DFT results

At the r2SCAN+U+rVV10 level, Cl6 Mn1 Sr1 Tl1 (P3̄) shows a maximum spin moment within an atomic sphere of 4.36 μ_B.

At the r2SCAN+U level, Cs7 F15 Fe4 (P2₁/c) shows a maximum spin moment within an atomic sphere of 3.41 μ_B and an energy of the lowest competing magnetic order relative to the lowest altermagnetic order of -3.2 meV per magnetic atom.

According to r²SCAN, Mn2 Ni1 Zr3 (P4/mmm) has a maximum spin moment within an atomic sphere of 3.62 μ_B.

At the r²SCAN level, Co1 Rh2 Zr3 (Cmmm) shows a maximum spin moment within an atomic sphere of 1.67 μ_B.

According to r²SCAN, AgAlCr4S8 (F-43m) has a maximum spin moment within an atomic sphere of 2.75 μ_B and an energy of the lowest competing magnetic order relative to the lowest altermagnetic order of -48 meV per magnetic atom.

According to r²SCAN, Ag1 Eu1 F6 Fr2 (Fm3̄m) has a maximum spin moment within an atomic sphere of 5.94 μ_B.

According to r²SCAN, Cu3 O18 Se6 Tl2 (P1̄) has a maximum spin moment within an atomic sphere of 0.67 μ_B.

At the r2SCAN+U+rVV10 level, F6 Mg1 Mo1 (C2/m) shows a maximum spin moment within an atomic sphere of 1.10 μ_B.

According to r²SCAN, Co1 Cu1 Nb1 Rh1 (F4̄3m) has a maximum spin moment within an atomic sphere of 1.36 μ_B.

According to r2SCAN+U, Ca1 La1 Mn1 Nb1 O6 (Pc) has a maximum spin moment within an atomic sphere of 4.19 μ_B and an energy of the lowest competing magnetic order relative to the lowest altermagnetic order of -2.7 meV per magnetic atom.

According to r2SCAN+U, Cs1 Fe1 O7 P2 (P2₁/c) has a maximum spin moment within an atomic sphere of 4.09 μ_B and an energy of the lowest competing magnetic order relative to the lowest altermagnetic order of -0.1 meV per magnetic atom.

At the r²SCAN level, Al1 Cr4 Ga1 (Cmmm) shows a maximum spin moment within an atomic sphere of 2.48 μ_B.